{"compound": "clean Ru(0001)", "system": "reaction C5H5* → C5H4* + H* (ligand's decomposition on a metal; following CpH → C5H5* + H), slab model with a 1.01 nm² lateral cell", "method": "RPBE//r2SCAN+rVV10", "activation barrier [eV]": 0.95, "reverse activation barrier Ea(rev) [eV]": 0.55}
{"compound": "amorphous oxide with a metal composition of In:Ga:Zn = 1:2:1", "system": "O atom (bonded to 2 In, 1 Ga and 1 Zn; 3.28 Å from the defect) at an O vacancy (charge 0; the missing O was bonded to 1 In and 2 Ga; nearest metals Ga at 1.4 Å, In at 1.7 Å, Ga at 2.9 Å, Zn at 3.3 Å and Ga at 3.4 Å)", "method": "r²SCAN", "remark": "not checked against measurements; a learned potential made the glass; with the core hole its sign may differ", "initial-state chemical shift of the O 1s binding energy from its mean in the defect-free film [eV]": -0.04, "change in the atom's initial-state O 1s binding energy on introducing the defect [eV]": -0.26}
{"compound": "amorphous In-Zn oxide (In:Zn = 1:1)", "system": "O atom (neighbours In at 2.09 Å (which has 5 O), In at 2.19 Å (6 O), In at 2.28 Å (6 O), In at 2.34 Å (5 O); 2.37 Å from the defect) at an O vacancy (charge +2; the missing O was bonded to 3 In and 1 Zn; nearest metals Zn at 2.1 Å, In at 2.2 Å, In at 2.5 Å, In at 2.7 Å and Zn at 3.4 Å)", "method": "HSE06 ΔSCF on r2SCAN geometries", "remark": "not checked against measurements; a learned potential made the glass; without the cell's charged background, about 0.2 eV higher per unit of positive charge", "O 1s core-level shift (CLS) from the mean O binding energy in the pristine film [eV]": 0.28}
{"compound": "cleavage of the Ti–O bond by aqueous HF2⁻ in the TiF3-OTi(OH)3 cluster model of TiO2", "system": "3 extra explicit H2O, [etchant] = 1 M, incoming ligand coordinates to the metal first", "method": "r2SCAN-D4/SMD//B3LYP-D4", "remark": "this method missed its lab check; includes the metal's uptake of water; the metal may hold too few waters; forms with a further bridge, which can be much lower, were left out", "IM3 free energy (ΔG) measured from the separate reactants at 25 °C with a new group other than water attached to the metal before bond cleavage [kJ/mol]": -82.8, "G(TS4) − G(separated reactants) for Ti-O cleavage at 25 °C [kJ/mol]": -42.1, "relative free energy of the product complex (PC) at 25 °C, with the sum of the isolated reactants set to zero [kJ/mol]": -79.1}
{"compound": "gas-phase dissociative electron attachment e⁻ + SiBr(NMe2)2 → SiBr(NMe2)⁻ + NMe2", "method": "ωB97M-V//ωB97X-D3(BJ)", "remark": "not checked against measurements", "reaction threshold energy from thermochemistry at 0 K [eV]": 1.49}
{"compound": "(111)-twinned MnP-type NiSi with Ni replaced by Cl at the twin boundary", "system": "segregant areal density 0.88 nm^-2", "method": "r²SCAN", "minimum Cl-Ni distance [Å]": 2.29, "minimum Cl-Si distance [Å]": 2.31, "dilation normal to the GB plane relative to the clean GB [Å]": 0.11}
{"compound": "gaseous MnI(CO)5", "system": "name: pentacarbonyliodomanganese", "method": "binary-encounter-Bethe (BEB) theory on Hartree-Fock orbitals with an ωB97M-V threshold", "remark": "not checked against measurements; its ionization threshold is unsure; Hartree-Fock's electronic state may differ from DFT's", "maximum total EI cross section [Å²]": 20.2, "E(σ_max) for electron-impact ionization [eV]": 86}
{"compound": "Si(111) with a full layer of H, one on each top Si atom", "system": "etch step (*Si)3SiCl + Cl2(g) → (*Si)2SiCl2 + *SiCl (Cl2 breaking the Si-Si back bond), periodic surface cell, 1.15 nm² in area", "method": "r2SCAN+rVV10", "remark": "this method missed its lab check on barriers; a ligand bridges two atoms, which the equation doesn't show; a lower path may exist; other bonds change too", "barrier height for the reverse reaction [eV]": 1.06}
{"compound": "alpha-gallium nitride", "system": "Si_Ga–V_N complex, M_tot = 1 μ_B at q = +3, M_tot = 0 μ_B at q = +2, metastable state at q = +2", "method": "HISS", "remark": "one charge is never the lowest (negative U); the pair isn't bound at some charges", "configuration-coordinate difference ΔQ between the q = +3 and q = +2 equilibrium geometries [amu^½ Å]": 3.72, "maximum atomic displacement between charge states +3 and +2 [Å]": 0.24}
{"compound": "amorphous oxide with a metal composition of In:Ga:Zn = 3:1:1", "system": "In atom (with a share of the trapped electrons; neighbours O at 2.12, 2.16, 2.18 and 2.57 Å; nearest metal Zn at 2.93 Å; 1.77 Å from the defect) at an O vacancy (charge 0; the missing O was bonded to 2 In and 2 Zn; nearest metals In at 1.8 Å, Zn at 2.0 Å, Zn at 2.1 Å, In at 2.4 Å and Zn at 3.2 Å)", "method": "HSE06 on r2SCAN geometries", "remark": "such values missed their lab check, which had only other elements; a learned potential made the glass", "quadrupole coupling constant C_Q of ¹¹⁵In [MHz]": 339, "EFG asymmetry parameter η": 0.15}
{"compound": "amorphous SiO2 surface at a coverage of 4.1 Si-CH3 groups per nm²", "system": "Cl atom (in Cl3Si; bonded to Si; one of 3 alike) of reacted SiCl4 (split into Cl3Si (on O) and Cl (on Si)), adsorbed at an areal density of 0.69/nm²", "method": "PBEsol ΔSCF on r2SCAN+rVV10 geometries", "remark": "not checked against measurements; one small patch, and a learned potential made the glass; other products may be lower", "Cl 2p3/2 core-level shift (CLS) from the line of Cl bound to Si in gas-phase SiCl4 [eV]": -1.41}
{"compound": "the gas-phase dissociation SnCp(OH) → Sn(OH) + Cp", "method": "r2SCAN-D4//ωB97X-D3(BJ)", "remark": "not checked against measurements", "BDE at 0 K [eV]": 2.61}
{"compound": "splitting of chemisorbed SiCl3I into adsorbed SiCl3 and an iodine adatom on Si-terminated Mo3Si(110)", "method": "harmonic transition-state theory on RPBE//rev-vdW-DF2", "remark": "DFT didn't follow the whole path", "log10(k_rev/s⁻¹) at 300 °C, per site at unit coverages": -0.5, "log10 of the reactive sticking coefficient at 300 °C": -9.4}
{"compound": "the gas-phase dissociation SiMe2(SiMe3) → SiMe2 + SiMe3", "method": "r2SCAN-D4//ωB97X-D3(BJ)", "remark": "not checked against measurements", "BDE at 0 K [eV]": 2.51}
{"compound": "rock salt Al0.75Sc0.25N with Ca on 4.17% of the cation sites and Zr on 4.17% of the cation sites", "system": "stress-free, one quasi-random Al32Sc12Zr2Ca2N48 cell", "method": "DFT-LDA", "remark": "not checked against measurements", "unit-cell dimension a [Å]": 4.199}
{"compound": "adsorbed IrF on Ir(211) with preadsorbed O at 11.0 atoms/nm²", "system": "slab area 1.09 × 10⁻¹⁴ cm² per cell", "method": "rev-vdW-DF2", "remark": "this method missed its lab check on clean surfaces; the layer rearranges into a higher form than its reference, and a lower one may exist; the search may have missed a lower arrangement of the layer", "formation energy referenced to solid Ir and gas-phase HF and H2 [eV]": 1.70, "coverage-induced change in adsorption energy from the clean surface (positive if weaker) [eV]": 1.95}
{"compound": "bare Mo(110)", "system": "W atom (in ClW; bonded to Cl, and to 4 Mo of the surface) of reacted WCl5 (split into ClW (on Mo) and 4 × Cl (on Mo)), coverage 0.89 per nm²", "method": "r2SCAN+rVV10", "remark": "other products may be lower", "bond length d(W-Cl) [Å]": 2.29, "shortest W–Mo bond length to the surface [Å]": 2.46, "max. W-Mo bond length (adsorbate-substrate) [Å]": 2.68, "vertical position with respect to the top non-H surface atom prior to adsorption [Å]": 1.9}
{"compound": "reaction Rh(cod)(Cp)* + O* → Rh(cyclo[CH2CH2CHCHCH2CHCHCH])(Cp)* + OH* on Rh(211)", "system": "cod: 1,5-cyclooctadiene", "method": "harmonic transition-state theory on RPBE//rev-vdW-DF2", "log10(kf/s⁻¹) at 200 °C, per site at unit coverages": 0.0, "log10(kf/s⁻¹) at 300 °C, per site at unit coverages": 2.3, "log10(kf/s⁻¹) at 400 °C, per site at unit coverages": 3.9, "log10(k_rev/s⁻¹) at 300 °C, per site at unit coverages": -11.3}
{"compound": "the gas-phase silylation SiCl4 + SiHCl3 → Si2Cl6 + HCl", "method": "CCSD(T)//ωB97X-D3(BJ)", "remark": "not checked against measurements", "enthalpy of the singlet transition state relative to the separated reactants at 298 K [kJ/mol]": 305.5}
{"compound": "molybdenum disilicide", "space_group": "I4/mmm", "system": "jump of one matrix molybdenum atom into an adjacent vacant molybdenum site, migration path of 3.2 Å, initial-to-final site vector (0, -1, 0) in crystal coordinates", "method": "r²SCAN", "remark": "not checked against measurements", "migration barrier [eV]": 6.59}
{"compound": "Zn/V co-doped zinc-blende AlN (8.33% Zn and 4.17% V, as fractions of cation sites)", "system": "zero pressure, one Al42Zn4V2N48 SQS", "method": "r2SCAN+rVV10", "remark": "not checked against measurements", "energy relative to the wurtzite-type (B4) structure [meV per formula unit]": 80.5}
{"compound": "a free-standing (110) film of 3 cation layers cut from zinc blende (F-43m) ZnO", "system": "indexed on a 4.5 × 4.5 × 4.5 Å cell, bare", "method": "one-shot HSE06 on r2SCAN+rVV10 orbitals and geometries", "remark": "not checked against measurements", "surface formation energy (mean of both faces) [J/m^2]": 1.07, "excess energy over wurtzite bulk (P63mc) [meV per cation]": 670.8, "energy of the crystal that it was cut from relative to the bulk wurtzite (P63mc) phase [meV per cation]": 22.6}
{"compound": "bare, unpassivated (100) TiN", "system": "N atom (in C9H17HfN2; bonded to 2 C and Hf, and to Ti of the surface; one of 2 alike) of the adsorbed product of the step HfCp(NMe2)3 → Hf(C5H5)(NMe2)2* + NMe2*, adsorbed at an areal density of 0.86/nm²", "method": "r2SCAN+rVV10", "remark": "the program warned about the relaxation's electronic state; the product may have lower forms", "length of the shortest nitrogen–carbon bond [Å]": 1.46, "length of the longest nitrogen–carbon bond [Å]": 1.47, "bond length d(N-Hf) [Å]": 2.17, "adsorbate–surface N–Ti bond length [Å]": 2.28, "vertical position with respect to the top non-H surface atom prior to adsorption [Å]": 2.2}
{"compound": "hydroxylated (-111) face of monoclinic-phase HfO2 bearing 2.3 terminal and 2.3 bridging OH groups per square nanometer", "system": "surface O atom (bonded to H and 2 Hf; 0.3 Å below the adsorbate-free surface's top heavy atom) beside intact adsorbed SF6, adsorbed at an areal density of 0.76/nm²", "method": "r2SCAN ΔSCF on r2SCAN+rVV10 geometries", "remark": "its lab check passed, but had no case like this", "binding energy Eb of the oxygen 1s level with respect to the vacuum level of the surface without adsorbates (calibrated to one measured line) [eV]": 536.31, "O 1s binding energy shift relative to the substrate peak [eV]": 1.11, "initial-state part of BE(O 1s) − BE(substrate O 1s) [eV]": 0.15, "final-state contribution to the O 1s core-level shift relative to the substrate peak [eV]": 0.96}